{"formula": "SiH₃* on NiSi₂(111) (Si-terminated) with 13.0 Ni per nm² pre-adsorbed", "case": "periodic surface cell of 1.15 square nanometres", "xc": "rev-vdW-DF2", "shortest interfacial Si–Ni bond, adsorbate Si to surface Ni [Å]": 2.29, "shortest bond from adsorbate Si to surface Si [Å]": 2.90, "shortest interfacial H–Ni bond, adsorbate H to surface Ni [Å]": 1.65, "maximum Si-H bond length within the adsorbate [Å]": 1.64}
{"formula": "second transition state in the aqueous cleavage of the Si-Si bond of Si(SiH3)2F-SiH3 (a cluster model of silicon) by HF with H3O⁺", "case": "3 further explicit waters, etchant at 1 mol/L, its parts already together, associative path; at this point: Si-Si breaks and 3 H transfers", "xc": "ωB97M-V/SMD//B3LYP-D4", "charge of the central Si in Knizia's intrinsic atomic orbital scheme [e]": 1.13, "leaving Si atom charge (IAO) [e]": -0.20}
{"formula": "Al₃Zr", "sg": "I4/mmm, #139", "case": "complex of a F interstitial defect and a Zr monovacancy, Strukturbericht D0_23", "xc": "r2SCAN", "defect relaxation volume (200-site supercell) [Å^3]": 0.9, "shortest defect–Al distance [Å]": 1.90, "offset of the F atom from the centre of the vacant lattice site [Å]": 1.61, "Bader charge of the F defect atom [e]": -1.07}
{"formula": "RuAl", "sg": "Pm-3m", "case": "randomly placed In atoms on Ru sites, 11.8 per 100 lattice sites, or 24% of the Ru sites", "xc": "PBEsol", "atomic RMSD from ideal lattice sites [Å]": 0.19, "largest eigenvalue of the strain tensor relative to the volume-matched perfect crystal, in any cell, accurate to within 2 points [%]": 0.7}
{"formula": "RuTi", "sg": "Pm-3m, #221", "case": "oxygen trapped by the ruthenium vacancy, O with 1 Ru and 4 Ti neighbors", "xc": "r2SCAN", "shortest O-Ru interatomic distance [Å]": 2.02, "shortest O-Ti interatomic distance [Å]": 2.07, "O offset from the closest perfect-lattice Ru position (a vacancy) [Å]": 1.30}
{"formula": "gaseous Ru(CO)4(PH3)", "case": "name: tetracarbonyl(phosphine)ruthenium", "xc": "binary-encounter-Bethe (BEB) theory on G0W0 levels//ωB97X-D3(BJ)", "remark": "not checked against measurements", "peak electron-impact TICS [Å²]": 22.9, "peak position of the electron-impact ionization cross section [eV]": 82}
{"formula": "bare Si(100), with buckled dimers (p(2×2))", "case": "C atom (bonded to H and 2 C) of intact adsorbed Pt(MeCp)Me3, coverage 0.85 per nm²", "xc": "HSE06 ΔSCF on r2SCAN+rVV10 geometries", "remark": "not checked against measurements; partly dissociated, with a bond stretched by over 18%; at best metastable, as a reacted form is lower", "core-level C 1s binding-energy shift (relative to C bonded to H, 2 C and Pt in gaseous Pt(MeCp)Me3, 1.43, 1.43 and 2.33 Å from its heavy neighbours) [eV]": -1.04}
{"formula": "amorphous Ga-Zn oxide (Ga:Zn = 1:5)", "case": "O atom (bonded to 1 Ga and 2 Zn; 3.54 Å from the defect) at an O vacancy (charge 0; the missing O was bonded to 4 Zn; nearest metals Zn at 1.6 Å, Zn at 1.7 Å, Zn at 1.9 Å, Zn at 2.4 Å and Zn at 3.1 Å)", "xc": "r2SCAN", "remark": "such values missed their lab check; a learned potential made the glass", "¹⁷O quadrupolar coupling constant C_Q [MHz]": 4.53, "η (EFG)": 0.23}
{"formula": "gaseous BMe2(CH2Ph)", "case": "name: (benzyl)dimethylborane", "xc": "ωB97M-V without VV10//ωB97X-D3(BJ)", "remark": "not checked against measurements", "electronic contribution to the mean static polarizability [Å^3]": 18.0}
{"formula": "tungsten on the silicon site near the SiO₂/Si₃N₄ interface", "case": "1.2 Å into the amorphous SiO2 from interface 2, at a site bonded to 1 N + 3 O, Fermi level at the VBM of amorphous Si3N4, against bcc W and Si", "xc": "HISS", "remark": "one site in one model; includes a wider rearrangement of the stack; a hybrid's energy for a metal is a doubtful reference; not checked against measurements", "defect formation energy in charge state -1 [eV]": 8.79}
{"formula": "Ir in place of one Co atom 0.1 Å below the Co/Si-terminated CoSi(100) surface", "xc": "rev-vdW-DF2", "remark": "this method missed its lab check on pure metals; the clean slab may be magnetic", "formation energy of substitutional Ir on the Co site, referenced to solid Ir and ferromagnetic solid Co [eV]": -0.28}
{"formula": "gaseous MoO3", "case": "name: molybdenum trioxide", "xc": "ωB97M-V//ωB97X-D3(BJ)", "adiabatic electron affinity [eV]": 3.24}
{"formula": "an O vacancy near the interface of amorphous Y2O3 on amorphous SiO2", "case": "3.7 Å into the amorphous Y2O3 from interface 1, at a site bonded to 3 Y", "xc": "TASK", "remark": "one site in one model; shallow levels aren't counted; a lower structure may be missing", "thermodynamically stable charge state with EF at the valence band maximum of amorphous Y₂O₃ [e]": 2, "defect charge state with the Fermi level at the conduction band edge of amorphous Y₂O₃ [e]": 0.00}
{"formula": "monoclinic ZrO2", "sg": "P21/c", "case": "C on O's site next to Nb on Zr's site, charge -2, spin 1/2, on the O site with 4 Zr at a mean 2.21 Å, about C1 symmetry, nucleus: O with 3 Zr at 2.13 to 2.17 Å and 1 Nb at 2.33 Å, 2.33 Å from the atom with the most spin", "xc": "HSE06", "¹⁷O HFC principal value Aii (lowest in magnitude) [MHz]": -0.21, "¹⁷O principal hyperfine coupling constant (middle by magnitude) [MHz]": -1.95, "largest-magnitude principal value of the ¹⁷O hyperfine tensor [MHz]": -6.95, "core-polarization contribution to the ¹⁷O isotropic hyperfine coupling constant [MHz]": 0.39}
{"formula": "ordered Ga₀.₇₅Al₀.₂₅P", "sg": "P-43m, #215", "case": "As atom occupying an Al lattice site, alloy with ordered site occupancies", "xc": "DD-RSH-CAM", "emission FWHM at 300 K for electron capture in charge state +2 [eV]": 0.27}
{"formula": "InP", "sg": "F-43m, #216", "case": "N_P at the In core of the 90° Shockley partial dislocation, Burgers vector 1/6⟨112⟩, line along ⟨110⟩, glide plane (111), core structure: glide set, with the double-period reconstruction, one defect per 16.7 Å of line", "xc": "r2SCAN", "remark": "this method missed its lab check in Si", "dislocation binding energy of the defect with charge 0, positive if attractive [eV]": 0.43}